Computed values

1. trigonal Ag$_{2}$IrMg$_{6}$ (space group P$\bar{3}$m1): r²SCAN worst-axis ρ$_{0λ}$ 12.8 ×10⁻¹⁶ Ω m²
2. tetragonal GaAgSr$_{4}$ (space group P4/mmm): r²SCAN worst-axis ρ$_{0λ}$ 111 ×10⁻¹⁶ Ω m²
3. tetragonal ZnPtCa$_{2}$ (space group P4/mmm): r²SCAN worst-axis ρ$_{0λ}$ 13.9 ×10⁻¹⁶ Ω m²
4. orthorhombic IrNi$_{3}$Hf$_{4}$ (space group Pmm2): r²SCAN worst-axis ρ$_{0λ}$ 16.4 ×10⁻¹⁶ Ω m²
5. YFe (space group Pnma): r²SCAN worst-axis ρ$_{0λ}$ 80.5 ×10⁻¹⁶ Ω m²
6. orthorhombic Sn$_{5}$Y (space group Pmmn): r²SCAN worst-axis ρ$_{0λ}$ 21.1 ×10⁻¹⁶ Ω m²
7. Ce2IrPdGe4 (space group Amm2): r²SCAN worst-axis ρ$_{0λ}$ 53.6 ×10⁻¹⁶ Ω m²
8. trigonal ZrFe$_{2}$Ba$_{3}$O$_{9}$ (space group P$\bar{3}$m1): r²SCAN+U worst-axis ρ$_{0λ}$ 108 ×10⁻¹⁶ Ω m², spin polarisation of the current 100 %
9. tetragonal IrRu$_{2}$HfB (space group P4/mmm): r²SCAN worst-axis ρ$_{0λ}$ 21.9 ×10⁻¹⁶ Ω m²
10. monoclinic Y$_{6}$SbAs$_{3}$P$_{2}$ (space group C2/m): r²SCAN worst-axis ρ$_{0λ}$ 110 ×10⁻¹⁶ Ω m²
11. RhPb2 (space group I4/mcm): r²SCAN worst-axis ρ$_{0λ}$ 20.7 ×10⁻¹⁶ Ω m²
12. tetragonal SnPd$_{14}$Sb (space group P4/mmm): r²SCAN worst-axis ρ$_{0λ}$ 12.4 ×10⁻¹⁶ Ω m²
13. orthorhombic NiNb$_{6}$C$_{4}$ (space group Cmcm): r²SCAN worst-axis ρ$_{0λ}$ 34.7 ×10⁻¹⁶ Ω m²
14. monoclinic Zr$_{4}$NSe$_{5}$ (space group C2/m): r²SCAN worst-axis ρ$_{0λ}$ 155 ×10⁻¹⁶ Ω m²
15. orthorhombic Ga$_{2}$Au$_{2}$Ba$_{5}$ (space group Cmce): r²SCAN worst-axis ρ$_{0λ}$ 50.4 ×10⁻¹⁶ Ω m²
16. Zr3Cu2Zn (space group P4/mmm): r²SCAN worst-axis ρ$_{0λ}$ 22.2 ×10⁻¹⁶ Ω m², spin polarisation of the current -6 %